Formula, Case, Method, Remark, Isotropic hyperfine coupling constant of ¹⁷⁷Hf [MHz], ¹⁷⁷Hf anisotropic hyperfine parameter b (A∥ = a + 2b) [MHz]
ferroelectric orthorhombic HfO2, "(N(O)–N(O)) defect complex, charge +1, spin 1/2, on the O site with 3 Hf at a mean 2.10 Å and the O site with 3 Hf at a mean 2.10 Å, about C1 symmetry, nucleus: Hf with 5 O at 2.03 to 2.19 Å and 2 N at 2.05 to 2.19 Å, 2.05 Å from the atom with the most spin", r2SCAN on HSE06 geometries, the electron may be partly the host's own; the isotropic part lacks core polarization, -15.5, 1.48